compound, symmetry, system, functional, remark, result
Ba3BiN, "P63/mmc, #194", "(11-20) surface plane, outermost layer Ba, subsurface BaBiN", r2SCAN+rVV10, -, "Ba surface-atom displacement along the outward normal, referenced to the slab center -0.24 Å"
Sb2S3, C2/m, "Sb vacancy, site 4i at 0.25 0 0.68, in the growth that favours it most", r2SCAN+rVV10 with HSE06 band edges, further charges may be stable, formation energy E_f of the defect with charge +1 for a Fermi level at the top of the valence band 0.51 eV; formation energy E_f of the defect with charge 0 for a Fermi level at the top of the valence band 1.98 eV; formation energy E_f of the defect with charge -1 for a Fermi level at the top of the valence band 2.08 eV; formation energy E_f of the defect with charge -3 for a Fermi level at the top of the valence band 3.36 eV
monoclinic MoO2, "P21/c, #14", "(11-1) surface plane, outermost layer O, subsurface O and Mo4O4", r2SCAN meta-GGA, -, "O surface-atom displacement along the outward normal, referenced to the slab center -0.21 Å"
Ca5(BO3)3F, "Cm, #8", "La_Ca center, site 4b at 0.23 0.18 0.64, in the growth that favours it most", r2SCAN with HSE06 band edges, further charges may be stable, formation energy with the Fermi level at midgap -0.60 eV
Rb2Hg2SnTe4, "C2/m, #12", "Nd_Hg center, in the growth that favours it most", r2SCAN+rVV10 with HSE06 band edges, -, formation energy E_f of the defect with charge +1 for a Fermi level at the top of the valence band 0.36 eV; formation energy E_f of the defect with charge 0 for a Fermi level at the top of the valence band 1.11 eV
Rh2O3(II)-type In2O3, -, "C_O center, site 8d at 0.15 0.39 0.4", HSE06 hybrid DFT, further charges may be stable, (+4/+3) level relative to the valence band maximum 2.25 eV; (+4/+3) level's depth below the conduction band minimum 0.22 eV; (+3/+2) level relative to the valence band maximum 2.35 eV; (+3/+2) level's depth below the conduction band minimum 0.12 eV; (+2/+1) level relative to the valence band maximum 2.42 eV; (+2/+1) level's depth below the conduction band minimum 0.06 eV
Ag8In, "I4/mmm, #139", "(100) surface plane, outermost layer 3 Ag, subsurface 3 Ag", r2SCAN meta-GGA, -, WF 4.14 eV
BaAg2GeSe4, "I222, #23", "Sr_Ag center, in the growth that favours it most", r2SCAN+rVV10 with HSE06 band edges, further charges may be stable, formation energy E_f of the defect with charge +1 for a Fermi level at the top of the valence band 1.14 eV; formation energy E_f of the defect with charge -1 for a Fermi level at the top of the valence band 2.71 eV
Sr3CaFe4O12, "Amm2, #38", "(011) surface plane, outermost layer half a layer of O, subsurface SrCaFe2O2, 4 O and O", r2SCAN meta-GGA, -, WF 5.82 eV
BiCuO2, "P21/m, #11", "H_i center, in the growth that favours it most", r2SCAN+rVV10 with HSE06 band edges, -, formation energy E_f of the defect with charge +1 for a Fermi level at the top of the valence band -0.30 eV; formation energy E_f of the defect with charge 0 for a Fermi level at the top of the valence band 1.51 eV; formation energy E_f of the defect with charge -1 for a Fermi level at the top of the valence band 2.85 eV
BaBi2O6, P-31m, Co on Bi's site, r2SCAN with HSE06 band edges, further charges may be stable, emission linewidth at 300 K for electron capture by the +1 charge state 0.48 eV
ZnSc2Se4, Fd-3m, "(111) surface, ending in half a plane of Sc over Zn, from the bulk band edges", HSE06 hybrid DFT, -, electron affinity (EA) 3.90 eV
K2Te3, "Pnma, #62", "O_Te center, site 4c at 0.24 0.25 0.79", r2SCAN+rVV10 with HSE06 band edges, further charges may be stable, (+1/0) level relative to the valence band maximum 0.28 eV; (+1/0) level's depth below the conduction band minimum 0.99 eV; (0/-2) level relative to the valence band maximum 0.94 eV; (0/-2) level's depth below the conduction band minimum 0.33 eV
AgCuGa2Se4, "I-4, #82", H_i center, r2SCAN with HSE06 band edges, -, (+1/-1) level relative to the valence band maximum 1.12 eV; (+1/-1) level's depth below the conduction band minimum 0.18 eV
CdSnF6, R-3, interstitial H, r2SCAN with HSE06 band edges, further charges may be stable, N_unpaired (q = +1) 0.00; N_unpaired (q = 0) 1
Tb2Ti2O5S2, "I4/mmm, #139", "(001) surface plane, outermost layer S, subsurface Tb, from the bulk band edges", r2SCAN meta-GGA, 4f levels left out, VBM depth below vacuum 6.48 eV
rutile TiO2, P42/mnm, Al on Ti's site next to F on O's site, r2SCAN meta-GGA, sensitive to the host's soft mode, lowest energy found relative to the nearest-neighbour configuration for defects 3.49 Å apart in charge state 0 0.15 eV; lowest energy found relative to the nearest-neighbour configuration for defects 3.56 Å apart in charge state 0 0.15 eV; lowest energy found relative to the nearest-neighbour configuration for defects 4.08 Å apart in charge state 0 0.18 eV; lowest energy found relative to the nearest-neighbour configuration for defects 4.52 Å apart in charge state 0 0.12 eV; lowest energy found relative to the nearest-neighbour configuration for defects 4.57 Å apart in charge state 0 0.14 eV
orthorhombic LaYO3, "Pnma, #62", "(001) surface plane, outermost layer 2 O, subsurface O, from the bulk band edges", r2SCAN meta-GGA, -, VBM depth below vacuum 5.54 eV
AuSc3O6, P-1, "(1-10) surface, ending in half a plane of O over O", r2SCAN meta-GGA, -, E − E_VBM of occupied surface states 0.47 eV; isotropic part of the surface stress tensor (positive for tension) 1.6 N/m
Zr2Ni2Sn, P4/mbm, "(100) surface, ending in Zr over Ni", r2SCAN meta-GGA, -, surface energy per unit area 1.97 J/m²
DyTiGe, P4/nmm, dilute Mg solute, r2SCAN meta-GGA, it replaces Ti; with a chemical potential of -0.29 eV for the replaced atom, solution energy referenced to the solute's elemental chemical potential 0.61 eV
K2NiO2, "I4/mmm, #139", "(101) surface plane, outermost layer K, subsurface O", r2SCAN+U, -, magnetization integrated within the sphere around each topmost Ni atom 1.37 μB
Ag2MgSnS4, "I-4, #82", -, r2SCAN with HSE06 band edges, -, p-type Fermi-level pinning energy relative to the valence band maximum 0.47 eV; n-type doping limit below the CBM 0.43 eV
ScAuAl, "P-62c, #190", "(11-22) surface plane, outermost layer Au, subsurface Au and Sc", r2SCAN meta-GGA, -, WF 3.85 eV
PbCrO(BO3), "Pnma, #62", "(101) surface plane, outermost layer B, subsurface Pb, from the bulk band edges", HSE06 hybrid DFT, -, VBM depth below vacuum 5.79 eV
BaPd2As2, P4/mmm, "neutral As vacancy, As-rich", r2SCAN meta-GGA, -, E_f 1.66 eV
ZnAl2Te4, "I-4, #82", vanadium on the zinc site, r2SCAN+rVV10 with HSE06 band edges, further charges may be stable, no-phonon line energy for electron trapping by the defect in charge state +1 1.59 eV; reorganization energy for electron capture by the q = +1 defect 0.25 eV; average phonon energy for electron capture in charge state +1 23 meV; lower bound on the Huang–Rhys factor S for electron capture in charge state +1 10.8; classical CC-diagram barrier to nonradiative electron trapping by a defect of charge +1 1.75 eV; luminescence band maximum for radiative capture of an electron by the defect with charge +1 1.33 eV
Co2GeO4, "R-3m, #166", "(11-20) surface plane, outermost layer half a layer of CoO2, subsurface CoGeO2", r2SCAN+U, -, "Co surface-atom displacement along the outward normal, referenced to the slab center 0.13 Å"
K6CoSe4, "P63mc, #186", "(11-20) surface plane, outermost layer K, subsurface KSe", r2SCAN+rVV10, -, isotropic part of the surface stress tensor (positive for tension) 0.0 N/m
Zr5Ag0.214Al0.786Sb3, "P63/mcm, #193", random substitutional alloy, r2SCAN meta-GGA, -, mean nearest-neighbor Zr–Ag bond distance 2.83 Å; mean nearest-neighbor Zr–Al bond distance 2.77 Å; average first-neighbour Ag–Ag interatomic distance 3.01 Å; mean nearest-neighbor Ag–Al bond distance 2.89 Å; average first-neighbour Al–Al interatomic distance 2.94 Å
B2 ScAu, -, "(100) surface plane, outermost layer Sc, subsurface Au and, on the other side, outermost layer Au, subsurface Sc", r2SCAN meta-GGA, -, average surface energy 1.59 J/m²; mean direction-averaged surface stress (tensile positive) 0.8 N/m
Mg5CrRh6, "Immm, #71", "(011) surface plane, outermost layer half a layer of Mg, subsurface Rh, Mg and Rh", r2SCAN meta-GGA, -, isotropic part of the surface stress tensor (positive for tension) 0.9 N/m